Calculated properties

With r²SCAN, we obtain for CrPa4O10 (P-1) a main component Vzz of the EFG tensor at Cr of -5.54 ×10²¹ V/m², an EFG asymmetry parameter η at the Cr site of 0.69, an absolute value of the nuclear quadrupole coupling constant of chromium of 20.1 MHz and a highest Cr NQR frequency of 10.8 MHz.
With r²SCAN, we obtain for ZrRh4Zn2Sn (P4/mmm) a main component Vzz of the EFG tensor at Sn of -2.02 ×10²¹ V/m² and an EFG asymmetry parameter η at the Sn site of 0.00.